DFT results

1. ZB gallium arsenide, nearest-neighbor Si_As–Va_As pair, charge 0, C1 symmetry, local vibrational mode: the highest of 3: RPBE at r2SCAN's lattice harmonic mode frequency ω (64-site supercell, Brillouin zone sampled at one point) 394 cm⁻¹
2. restructured pre-fluorinated wurtzite ZnO(10-10) carrying F, following adsorption of 4.5 HF nm⁻², 1.34 nm² cell: r2SCAN+rVV10 (remark: a rebuilt layer, which a real surface needn't reach; from a provisional projection) pre-modification mean ICOHP of intact back-bonds to F and O at surface Zn sites that receive 1 added F -1.97 eV, avg. ICOHP of intact Zn–F/Zn–O back bonds, after modification, surface Zn with 1 added F -1.80 eV
3. bare Cu(100), O atom (bonded to H and O, and to Cu of the surface; one of 2 alike) of intact adsorbed H2O2, coverage 0.99 per nm²: PBEsol ΔSCF on r2SCAN+rVV10 geometries (remark: at best metastable, as a reacted form is lower) O 1s core-level binding energy relative to EF (calibrated against one experimental peak) 532.31 eV
4. HF-mediated splitting of the Al–O bond in the Al(OH)2(H2O)-OSi(OH)3 cluster model of aluminum silicate in aqueous media, 3 further explicit waters, etchant at 1 mol/L, a path on which the metal first binds the new group: B3LYP-D4/C-PCM (remark: this method missed its lab check; the metal has fewer neighbors than in many solids, so may react far more easily than its film; the metal may hold too few waters; ωB97M-V's barriers on metals are below measured ones; forms with a further bridge, which can be much lower, were left out) rise in G at 25 °C evaluated between the same two points as the ωB97M-V barrier 49.0 kJ mol⁻¹
5. reduced-density amorphous InGaZnO4 (ρ = 4.75 g cm⁻³), Zn atom (neighbours O at 2.00, 2.00, 2.04 and 2.18 Å; H at 1.88 Å; nearest metal In at 3.14 Å; 1.88 Å from the defect) at two interstitial H from a split H2 (charge 0; as one H on metal and a hydroxyl; the metals nearest to either H are Zn at 1.9 Å, In at 1.9 Å, Ga at 2.4 Å, In at 2.5 Å and Zn at 3.2 Å): HSE06 ΔSCF on r2SCAN geometries (remark: not checked against measurements; a learned potential made the glass) ΔBE(Zn 2p) relative to the Zn mean in the defect-free film 0.53 eV
6. (0001) face of AlN with three quarters of its outermost aluminum atoms bound to NH2 and the remainder to NH3, Al atom (bonded to 3 C, and to N of the surface) of intact adsorbed AlEt3, coverage 1.00 per nm²: r2SCAN+rVV10 (remark: the slab has an unscreened polarization field) d_min(Al–C) 2.00 Å, max. Al-C bond distance 2.01 Å, length of the Al-N bond to the substrate 2.11 Å, vertical offset Δz from the highest non-H atom of the pre-adsorption surface 2.2 Å
7. 3C-gallium phosphide, Mn_Ga center, charge 0, spin 2, about C3v symmetry, nucleus: Ga with 4 P at 2.36 to 2.37 Å, 3.82 Å from the atom with the most spin, mean of 3 alike: r2SCAN on HSE06 geometries (remark: the isotropic part lacks core polarization; in a test radical the isotropic part was over 25% off the all-electron value) Fermi contact term for ⁶⁹Ga 14.7 MHz, anisotropic part (A∥ − a_iso)/2 of the ⁶⁹Ga hyperfine interaction -0.09 MHz
8. polar o-phase (Pca21) ZrO2 (100) film with 6 layers of metal ions and vacuum on both sides, polar axis c, 1×2 cell, bare, doped with 1 Y for Zr and 1 interstitial H per 51 Å² cell, dopants in the second cation layer: one-shot HSE06 on r2SCAN+rVV10 orbitals and geometries (remark: not checked against measurements; the doped film is only metastable; includes a move of the H to the surface) energy of solution with bixbyite Y2O3 and H2O as reactants and monoclinic ZrO2 as product -0.769 eV per Y
9. the reaction Si3H8* → SiH3SiH2SiH2* + H* on Co/Si-terminated CoSi(100) precovered with 13.7 Si per nm², 1.17 nm² cell: harmonic transition-state theory on RPBE//rev-vdW-DF2 log10 kb (s⁻¹ per site, unit coverages) at 300 °C -5.0, log10 of the reaction probability per gas-surface collision at 300 °C -14.7
10. S on Si's site with added H near the interface of pseudomorphic Si0.75Ge0.25 on Si(001), 3.4 Å into the Si from interface 1: r²SCAN (remark: one site in one model; not checked against measurements) binding energy of H relative to a free H atom (positive if bound), charge state +1 before and after binding 2.51 eV, binding energy of H relative to a free H atom (positive if bound), charge state 0 before and after binding 2.40 eV, E_bind(H) (relative to the isolated atom, εF at the VBM of Si0.75Ge0.25, positive if exothermic) 2.51 eV, binding energy relative to an isolated H atom with the Fermi level at midgap of Si0.75Ge0.25 (positive = bound) 2.51 eV, energy released on binding a free H atom with the Fermi level at the bottom of the Si0.75Ge0.25 conduction band 2.40 eV
11. amorphous In-Ga-Zn oxide (In:Ga:Zn = 10:1:1), In atom (bonded to 5 O; to 6 O without the defect; 2.25 Å from the defect) at an O vacancy with one H 2.5 Å away (charge -1; as H on metal; the missing O was bonded to 2 In and 1 Ga; the metals nearest to the vacant site are In at 1.4 Å, Ga at 1.6 Å, In at 2.2 Å, In at 3.2 Å and In at 3.5 Å): HSE06 on r2SCAN geometries (remark: such values missed their lab check, which had only other elements; a learned potential made the glass; metals trap two of the electrons, and in HSE06 such forms are almost never as stable as charge +1) C_Q(¹¹⁵In) 204 MHz
12. sinoite (disilicon dinitride oxide), nearest-neighbor C_N–Va_N pair, charge +2, atom: Si with 1 O at 1.60 Å, 1 N at 1.68 Å and 1 C at 1.70 Å, 1.7 Å from the defect: r2SCAN ΔSCF (remark: such values missed their lab check; the frozen core may make Si's shifts 10 to 20% too large) Si 2p core-level shift relative to the perfect crystal 0.56 eV, initial-state component of the silicon 2p XPS chemical shift, referenced to the defect-free host 0.98 eV, final-state contribution to the Si 2p core-level shift relative to the perfect crystal -0.42 eV
13. ordered GeSe0.25S0.75 (P-1), La_Ge center, an ordered alloy, on the 2i site with 3 S neighbours at a mean 2.44 Å: DD-RSH-CAM + a hydrogenic model with r2SCAN's band mass (remark: less sure for a partly filled d or f shell; this method missed its lab check) charge-state transition level (0/+) referenced to the VBM 1.54 eV, charge-state transition level (0/+) under the CBM 0.03 eV
14. intermediate in the aqueous cleavage of the Si-O bond of Si(OH)3-OH by OH⁻, 4 further explicit waters, etchant at 1 mol/L, associative path; at this point: adduct: B3LYP-D4/C-PCM Si–O(leaving group) distance 1.703 Å
15. Co atom inserted into amorphous Al3O3N, charge +1, mean over cells: DD-PBE0 on r2SCAN geometries (remark: not checked against measurements; a learned potential made the glass; a lower path may be missing) barrier for 10 Å migration out of its deepest site 2.25 eV
16. CH3CH2O adsorbed on Rh(111) precovered with 1.9 (Cp) per nm², 1.57 nm² cell: RPBE//rev-vdW-DF2 (remark: the same calculation in rev-vdW-DF2 missed its lab check on clean surfaces; the clean surface's cell may differ in width) change in adsorption energy relative to the clean surface (positive = weaker binding) 0.26 eV